formula  case  functional  remark  density of states within about 0.2 eV of the Fermi level [states/eV per atom]  spin polarisation near the Fermi level [%]
rocksalt EuS  -0.8% [111] uniaxial strain  PBEsol  doubtful  0.713  82.23